Q: What does DFT (PBEsol) give for BaCd4GeSi2 (P4/mmm)?
A: The ΔH$_{f}$ is -0.16 eV/atom.

Task: estimate the DFT (r2SCAN) result for B$_{7}$AlAs$_{2}$Sb$_{6}$ (No. 6).
Answer: ΔH$_{f}$ 0.30 eV/atom

Task: estimate the DFT (r2SCAN) result for Tl$_{2}$FeSnTe$_{4}$ (No. 121).
Answer: ΔH$_{f}$ -0.25 eV/atom

Task: estimate the hybrid DFT (HSE06) result for Ta$_{5}$W$_{4}$Co (No. 123).
Answer: ΔH$_{f}$ -0.03 eV/atom

Task: estimate the r2SCAN+SOC result for MgY$_{2}$Pd$_{3}$ (No. 123).
Answer: ΔH$_{f}$ -0.83 eV/atom

Task: estimate the PET-OMat-S (machine-learned potential) result for DyAgCu$_{4}$ (No. 216).
Answer: ΔH$_{f}$ -0.22 eV/atom

Task: estimate the DFT (PBEsol) result for ZnIn$_{3}$AsSe$_{4}$ (No. 1).
Answer: ΔH$_{f}$ -0.48 eV/atom

Task: estimate the DFT (PBEsol) result for CoPt$_{3}$Ti$_{3}$Al (No. 21).
Answer: ΔH$_{f}$ -0.78 eV/atom